First-principles data

Task: estimate the PBEsol ΔSCF on r²SCAN+rVV10 geometries result for an F atom (bonded to Si; F-Si 1.59 Å; one of 2 alike) of intact adsorbed SiF4 on hydroxylated (001) face of monoclinic-phase HfO₂ bearing 7.6 bridging OH groups per square nanometer (coverage 0.95 per nm²) (remark: not checked against measurements).
Answer: F 1s binding energy shift relative to F bonded to Si in gas-phase SiF₄ -3.32 eV